Computed values

At the HSE06 level, interstitial oxygen near the interfaces of a HfO2/SiO2 bilayer dielectric on Si(110) (SiO2 on the top face of Si(110), in the amorphous SiO2 1.1 Å from interface 1, 2-fold Si-coordinated at charge 0, 2-fold at charge -2) (remark: one site in one model; a metastable level; its rebonding leaves an atom further out short of a bond; this method missed its lab check) shows a vertical trap level E_T − E_V(Si) for charge -1 → -2 of 0.88 eV, an E_relax after vertical transition (-1 → -2) of 0.38 eV and a mass-weighted structural difference between the equilibrium geometries in charge states -1 and -2 of 3.0 amu^½ Å.